According to LDA (charged gate), Cl|Ge1Si2Ge2|H at −1% strain with 10.5×10¹² electrons per cm² has a gate voltage of -0.370 V and a capacitance-equivalent thickness of 1.59 nm.

At the LDA (charged gate) level, CH3|Ge1Si1|H at −0.48% strain with 20×10¹² electrons per cm² shows a gate voltage of 3.14 V and a capacitance-equivalent thickness of 1.61 nm.